{"formula": "non-crystalline InGaZnO4 formed by cooling at 270 kelvin per picosecond", "case": "O atom (bonded to 2 In and 2 Zn; 3.40 Å from the defect) at an O vacancy (charge 0; the missing O was bonded to 2 In and 1 Zn; nearest metals Zn at 1.7 Å, In at 1.8 Å, In at 2.3 Å, Ga at 3.2 Å and Ga at 3.2 Å)", "xc": "r2SCAN", "remark": "such values missed their lab check; a learned potential made the glass", "¹⁷O C_Q [MHz]": 2.71, "electric-field-gradient (EFG) asymmetry η": 0.78}